DFT results

We ran HSE06 on W on S's site in free-standing monolayer 2H-WS2 (remark: not checked against measurements) and found that its formation energy when neutral (from bcc W and α-S) is 6.81 eV, its formation energy when neutral (W-rich) is 5.44 eV and its formation energy when neutral (S-rich) is 9.56 eV.